Computed values

With GGA-PBEsol, we obtain for tetragonal Fe4Co3Pd (I4/mmm, No. 139) an electronic density of states near the Fermi level (within about 0.4 eV) of 0.870 states/eV per atom, a spin polarisation of the electronic states near the Fermi level of -58.60 % and a maximum local spin moment of 2.775 μ_B.

Calculations on monoclinic NiAg2Cu2Ir2 (Cm, No. 8) with GGA-PBEsol yield an electronic density of states near the Fermi level (within about 0.4 eV) of 1.127 states/eV per atom.

With r2SCAN meta-GGA, we obtain for cubic PtIn (Pm-3m, No. 221) an electronic density of states near the Fermi level (within about 0.4 eV) of 0.332 states/eV per atom.

Calculations on the I_Te defect (site 1 of 3) in trigonal Hf2TiTe6 (P-3m1, No. 164) (1 out of 24) with rVV10 yield an electronic density of states near the Fermi level (within about 0.4 eV) of 0.440 states/eV per atom.

With GGA-PBEsol, we obtain for P substituting for N in Zr4AlN2 (Cmcm) (12.5% P) an electronic density of states near the Fermi level (within about 0.4 eV) of 0.426 states/eV per atom.

With r2SCAN+D3(BJ)-ATM+SOC, we obtain for orthorhombic Ta4TiWMo10 (Cmmm, No. 65) an electronic density of states near the Fermi level (within about 0.4 eV) of 0.575 states/eV per atom.

Calculations on the Zr_Hf defect in cubic HfTaAl4 (F-43m, No. 216) (1 out of 4) with revTPSS yield an electronic density of states near the Fermi level (within about 0.4 eV) of 0.460 states/eV per atom.

With rev-vdW-DF2, we obtain for tetragonal LaIr4B4 (P42/n, No. 86) an electronic density of states near the Fermi level (within about 0.4 eV) of 0.344 states/eV per atom.

Calculations on the C_N defect (next to 5 Ti and 1 Zr) in tetragonal ordered Zr0.2Ti0.8N (I4/m, No. 87) (1 out of 15) with GGA-PBEsol yield an electronic density of states near the Fermi level (within about 0.4 eV) of 0.410 states/eV per atom.

Calculations on La2Co5IrRh4 (C2/m) with GGA-PBEsol yield an electronic density of states near the Fermi level (within about 0.4 eV) of 1.578 states/eV per atom, a spin polarisation of the electronic states near the Fermi level of -36.43 %, a maximum local spin moment of 1.541 μ_B and a mixing energy relative to LaIr3Rh2 and LaCo3Rh2 in the P6/mmm structure of -0.931 meV/atom.

Calculations on the As_Bi defect in hexagonal BaAgBi (P-6m2, No. 187) (doped with 25% arsenic) with LAK yield an electronic density of states near the Fermi level (within about 0.4 eV) of 0.114 states/eV per atom.

With GGA-PBEsol, we obtain for tetragonal Ca2Zn4AlGe3 (P-4m2, No. 115) an electronic density of states near the Fermi level (within about 0.4 eV) of 0.199 states/eV per atom.

Calculations on Cu substituting for Zn in SrAu2ZnSn (I-4m2) (1 in 5) with vdW-DF2 yield an electronic density of states near the Fermi level (within about 0.4 eV) of 0.450 states/eV per atom.

Calculations on a neutral Mg vacancy (site 3 of 3) in Mg5Ag4Zn (P4/mmm) (40-atom cell) with DFT-LDA yield an electronic density of states near the Fermi level (within about 0.4 eV) of 0.279 states/eV per atom.

With HSE06 hybrid DFT, we obtain for tetragonal CrTiZrN3 (I4mm, No. 107) an electronic density of states near the Fermi level (within about 0.4 eV) of 0.268 states/eV per atom, a spin polarisation of the electronic states near the Fermi level of -7.01 % and a maximum local spin moment of 2.827 μ_B.

With r2SCAN meta-GGA, we obtain for the V_Ga^0 defect (next to 6 Ru and 3 Sc) in hexagonal ScRuGa (P-62m, No. 189) (27 atoms/cell) an electronic density of states near the Fermi level (within about 0.4 eV) of 0.554 states/eV per atom.

With r2SCAN meta-GGA, we obtain for Nb2MoSi2 (P4/mbm) an electronic density of states near the Fermi level (within about 0.4 eV) of 0.574 states/eV per atom, a Voigt–Reuss–Hill shear modulus of 130.8 GPa, an E_VRH of 326.6 GPa, an elastic stiffness constant C11 of 395.7 GPa, an elastic stiffness constant C12 of 141.9 GPa and an elastic stiffness constant C13 of 144.2 GPa.

With r2SCAN meta-GGA, we obtain for orthorhombic Ti2Ga (Cmcm, No. 63) an electronic density of states near the Fermi level (within about 0.4 eV) of 0.935 states/eV per atom.

With r2SCAN meta-GGA, we obtain for the Sr_Ba defect in cubic BaAu4Bi (F-43m, No. 216) (doped with 12.5% strontium) an electronic density of states near the Fermi level (within about 0.4 eV) of 0.289 states/eV per atom.

With GGA-PBEsol, we obtain for the In_Au defect in tetragonal BaMgAu2Ga (I-4m2, No. 119) (1 out of 10) an electronic density of states near the Fermi level (within about 0.4 eV) of 0.544 states/eV per atom.

With HISS, we obtain for Pt2PdGe (Fmmm) an electronic density of states near the Fermi level (within about 0.4 eV) of 0.198 states/eV per atom.

Calculations on Hf substituting for Ir (13-fold site) in Ir3Si (I4/mcm) (1 in 24) with GGA-PBEsol yield an electronic density of states near the Fermi level (within about 0.4 eV) of 0.571 states/eV per atom.

Calculations on Ag7Al (P4/mmm) with DFT-LDA (remark: doubtful) yield an electronic density of states near the Fermi level (within about 0.4 eV) of 0.301 states/eV per atom.

Calculations on the V_Se^0 defect (next to 3 Ge) in triclinic Ge2SbSe3 (P-1, No. 2) (36 atoms/cell) with HSE06 hybrid DFT yield an electronic density of states near the Fermi level (within about 0.4 eV) of 0.160 states/eV per atom.